Calculated properties

C15 CsBi2 / r²SCAN / cell volume per atom: 39.1 Å³/atom
zinc indium selenide (ZnIn2Se4) (space group Fmm2) / GGA-PBEsol / ρ: 5.440 g/cm3 / mean NN distance: 2.503 angstrom; vs lab value: ZnIn2Se4 (defect chalcopyrite, I-4): density = 5.44 g/cm³